First-principles data

With DFT-PBEsol, we obtain for ruthenium on the iron site in Mg2Fe3P (R-3m, No. 166) (1-in-12 replacement) (remark: not the ground state) a density of electronic states g(E) within roughly 0.4 eV on either side of the Fermi level of 0.763 states/eV per atom, a spin polarization near E_F of -32.46 %, a net spin magnetisation per cell of 17.88 Bohr magnetons and a largest single-site spin moment (m_max) of 1.704 Bohr magnetons.